First-principles data

Crystal & Space group & System & Functional & Result \\
\hline
(10-13)-oriented C14 YMg₂ surface & P6₃/mmc & - & DFT (r2SCAN) & surface formation energy 1.01 J/m2 \\
Be8Cd8Ge16SbP31 & P1 & - & r²SCANh & calculated Eg (with SOC) 1.60 eV; volumetric mass density 4.17 g cm⁻³; decomposition energy ΔEd (compound minus competing phases) 56 meV/atom \\
Li₃BiBr₆ & C2/m & - & r²SCAN+rVV10 & enthalpy of formation -1.36 eV per atom \\
ordered In₀.₂₅Al₀.₇₅N & Cm & Mn on the In site & the study of a defect (r²SCAN, against HSE06's band edges) & mid-gap defect formation energy in the most favourable chemical-potential limit 0.29 eV \\
Li₅Bi & P-3m1 & - & DFT (r2SCAN) & enthalpy of formation -0.40 eV per atom \\
Ca₈La₈Mn₇Fe₈TiO₄₈ & P1 & - & r²SCAN+U & volumetric mass density 5.62 g cm⁻³; decomposition energy ΔEd (compound minus competing phases) 2 meV/atom \\
HfNbO₄ & I4₁md & F interstitial defect & DFT (r2SCAN) & F binding energy (one added atom) 3.03 eV; partial atomic volume of a single added F atom -7.1 Å^3; net cell magnetic moment change ΔM for one added F atom 1 Bohr magnetons \\
(40-1)-oriented In₃Se₂S₂ surface & C2/m & - & DFT (r2SCAN) & surface formation energy 0.20 J/m2 \\
Bi2InTe4 & R-3m & - & vdW-DF-cx & volumetric mass density 7.62 g cm⁻³; decomposition energy ΔEd (compound minus competing phases) 16 meV/atom; electronic density of states at the Fermi level N(EF) 0.53 per eV per atom \\
Lu2Mo3O12 & Pbcn & interstitial C & DFT (r2SCAN) & C binding energy (one added atom) -3.60 eV; partial atomic volume of a single added C atom -1.9 Å^3; net cell magnetic moment change ΔM for one added C atom 2 Bohr magnetons \\
Al₂Se₂S & Imm2 & - & DFT (r2SCAN) & bulk modulus K 32 GPa \\
(211)-oriented spinel Fe₂GeO₄ surface & - & on: cation & r²SCAN+U & adsorption energy for CO bound to a cationic metal or metalloid centre -1.03 eV \\
Cd4BeTe5 & Imm2 & - & r²SCAN+rVV10 & magnetic moment 0.00 μB per atom \\
Fe₂Co₃Si & P-3m1 & - & DFT (r2SCAN) & G 122 GPa; elastic modulus (E) 308 GPa \\
TlInS₂-III & P6₃/mmc & - & DFT (r2SCAN) & magnetic moment 0.00 μB per atom \\
Mn₇Fe & Fm-3m & - & DFT (r2SCAN) & crystal elongation from the Wulff construction 1; Wulff shape flatness 1; weighted surface energy of the Wulff shape 1.903 J/m2; nanoparticle formation energy (size 5 nm) 0.256 eV per atom; sphericity of the Wulff shape 0.97 \\